First-principles data

HgMg$_3$S$_2$Se$_2$ (No. 8) (constrained to the Cd$_3$HgS$_2$Se$_2$ lattice) was studied in GLLB-SC, where its m$_e$* equals 0.20 mₑ.

Ge3HfO8 (Immm) (+1.5% uniaxial strain along [010]) was studied in GLLB-SC, where its m$_e$* equals 0.32 mₑ.

the gallium aluminum nitride Ga$_3$AlN$_4$ (No. 6) was studied in PBE+D3, where its m$_e$* equals 0.20 mₑ.

Within r²SCAN, Mg2CdZn2O5 (R3m) (-3% uniaxial strain along [0001]) is found to have a m$_e$* of 0.26 mₑ.

Within GGA-PBE, ScAl3O6 (R3) is found to have a m$_e$* of 2.61 mₑ.

Within r²SCAN, α-B (No. 166) ([1$\bar{1}$00]–[0001] shear strain: +3.6%) (remark: doubtful) is found to have a m$_e$* of 0.66 mₑ. Experiment gives unstrained B (β-rhombohedral, R-3m) an electron mass of 4.5 m_e.

Within GGA-PBEsol, Ca2Mg4PBi3 (P3m1) (remark: doubtful) is found to have a m$_e$* of 0.08 mₑ.

Sc$_3$C$_2$I (No. 164) was studied in r²SCAN, where its m$_e$* equals 0.50 mₑ.

Within GGA-PBEsol, the cadmium mercury sulfide CdHgS$_2$ (No. 8) (ε_[100] = +1%, uniaxial) (remark: doubtful: the gap is so narrow that the bands may be inverted) is found to have a m$_e$* of 0.03 mₑ.

Within GGA-PBE, SiGe$_5$N$_8$ (No. 6) (-0.8% (001) biaxial strain) is found to have a m$_e$* of 0.28 mₑ.

the indium scandium zinc oxide InScZnO$_4$ (No. 160) (+1.6% (11$\bar{2}$0) biaxial strain) was studied in GGA-PBEsol, where its m$_e$* equals 0.25 mₑ.

Sr$_3$AsSb (No. 221) (under an applied pressure of 2 GPa) was studied in PBEsol+D3(BJ), where its m$_e$* equals 0.04 mₑ.

Na5Cl3I2 (C2/m) (-0.5% biaxial strain in the (001) plane) was studied in GGA-PBE, where its m$_e$* equals 0.35 mₑ.

Within GGA-PBE, the lead titanium tin oxide Pb$_2$TiSnO$_6$ (No. 25) (-1.5% (100) biaxial strain) is found to have a m$_e$* of 0.61 mₑ.

W$_4$S$_3$Se$_5$ (No. 6) ([010]–[001] shear strain: +2.4%) was studied in LDA (remark: doubtful), where its m$_e$* equals 0.63 mₑ.

Within r²SCAN, Sb$_4$AlGaN$_6$ (No. 8) is found to have a m$_e$* of 1.06 mₑ.

the vanadium cobalt silicide VCoSi (No. 216) was studied in GGA-PBE, where its m$_e$* equals 0.35 mₑ.

the lead zirconium oxide Pb$_3$Zr$_2$O$_7$ (No. 139) was studied in r²SCAN, where its m$_e$* equals 0.43 mₑ.

the lithium indium selenide LiInSe$_2$ (No. 166) was studied in revTPSS, where its m$_e$* equals 0.36 mₑ.

Within optB88-vdW, α-TeO2 (P41212) is found to have a m$_e$* of 0.76 mₑ.

the copper gallium aluminum oxide Cu$_2$GaAlO$_4$ (No. 7) was studied in GGA-PBEsol, where its m$_e$* equals 0.71 mₑ.

LiBi2NbO6 (Pm) was studied in GGA-PBEsol (remark: doubtful), where its m$_e$* equals 0.97 mₑ.

marcasite-type FeP2 (Pnnm) was studied in WC, where its m$_e$* equals 1.18 mₑ.

ZrGeO$_4$ (No. 31) was studied in MS2, where its m$_e$* equals 0.38 mₑ.

Within SCAN, cubic CsGeI$_3$ is found to have a m$_e$* of 0.09 mₑ.

cubic CsCdCl3 (Pm-3m) was studied in RPBE, where its m$_e$* equals 0.25 mₑ.

Ca2TiSiO6 (Fm-3m) was studied in GGA-PBEsol, where its m$_e$* equals 0.97 mₑ.

Within optB88-vdW, 2H-MoTe$_2$ (No. 194) is found to have a m$_e$* of 0.57 mₑ.

Within vdW-DF-cx, Ca$_3$AsSb (No. 25) ((001) in-plane biaxial strain of +2%, no out-of-plane cell relaxation) is found to have a m$_e$* of 0.27 mₑ.

the magnesium chromium oxide MgCrO$_4$ (No. 63) (ε_[001] = +1%, uniaxial) was studied in optB88-vdW, where its m$_e$* equals 2.69 mₑ.

galena (PbS) (uniaxial strain ∥ [001]: +2.4%, transverse dimensions constant) was studied in GGA-PBE, where its m$_e$* equals 0.14 mₑ. In the lab, unstrained PbS (Fm-3m) shows an electron mass of 0.1 m_e.

Within GGA-PBEsol, Cd$_3$MgS$_2$Se$_2$ (No. 38) is found to have a m$_e$* of 0.12 mₑ.